Cr$_2$GeVS$_6$ in #146
functional: r2SCAN
formation energy: -0.85 eV per atom

Ca$_2$Pd$_4$Bi$_3$ in #64
functional: r2SCAN
formation energy: -0.59 eV per atom

Ni$_5$GeAs$_2$ in #71
functional: r2SCAN
formation energy: -0.23 eV per atom

C40 NbGe$_2$
functional: r2SCAN
formation energy: -0.33 eV per atom
measured: formation enthalpy = -20.8 kcal/mol (298 K)

TaNb$_{12}$Pt$_3$ in #47
functional: r2SCAN
formation energy: -0.36 eV per atom

Na$_2$Mn$_2$PaSe$_6$ in #12
functional: r2SCAN+rVV10
formation energy: -1.23 eV per atom

PdAuZn$_6$ in #123
functional: r2SCAN
formation energy: -0.25 eV per atom

NaLi$_3$NiTeO$_6$ in #5
functional: r2SCAN+U
formation energy: -1.81 eV per atom